Calculated properties

The reaction EtSH → SEt* + H* (dissociative adsorption) on uncovered Mo(110) surface (A = 1.12 nm² per surface cell) was studied in r2SCAN+rVV10, where its zero-point energy correction to the adsorption energy before reaction equals 0.04 eV and its change in zero-point energy from the separated reactants to the product equals -0.02 eV.

The reaction O-H* + SiMe3(NEt2) → O-SiMe3* + HNEt2 (first ligand exchange) on α-cristobalite SiO2(101) with single silanols (one OH per surface Si) at 4.9 per nm² (A = 1.63 nm² per surface cell) was studied in r2SCAN+rVV10, where its zero-point energy correction to the adsorption energy before reaction equals -0.02 eV and its ZPE(separated products) − ZPE(separated reactants) equals 0.05 eV.